Computed values

optB88-vdW run on Mg4Hf4SbAs3 in Amm2 (remark: doubtful: it includes the strain energy of another functional's geometry) finished: mixing enthalpy with respect to I4/mmm MgHfSb and I4/mmm MgHfAs = 14.05 meV per atom
BLYP run on orthorhombic ordered MgHfSb0.75As0.25 in Amm2, #38 (remark: doubtful: it includes the strain energy of another functional's geometry) finished: mixing enthalpy with respect to I4/mmm MgHfSb and I4/mmm MgHfAs = 12.39 meV per atom